First-principles data

Within PBE, the (110) surface of orthorhombic HfS4Sn (Imma) (5.1 Å film) is found to have a calculated smallest valence-to-conduction band gap at the same k-point of 1.248 eV.